DFT results

| compound | space group | method | remark | enthalpy of mixing ΔH_mix from the Cmmm end members SrMg2AsP and CaMg2AsP [meV atom⁻¹] |
|---|---|---|---|---|
| Mg4CaSrAs2P2 | Cmmm | DFT-HSE06 | doubtful: the cell and its end members may not have kept one structure | 1.549 |